Formula & Symmetry & Case & Method & Remark & Total effective activation energy Q$_{b}$ for diffusion parallel to the b axis by the Al antisite/vacancy defect pair at 300 °C, sum of formation and migration terms [eV] & Total effective activation energy Q$_{b}$ for diffusion parallel to the b axis by the Cu antisite/vacancy defect pair at 300 °C, sum of formation and migration terms [eV] \\
\hline
CuAl & C2/m & Al excess of 0.2 at.%, monoclinic cell setting with β = 125° & PBEsol + dilute-defect thermodynamics & the same calculation in r2SCAN missed its lab check on diffusion in compounds; a lower path may exist & 1.28 & 3.39 \\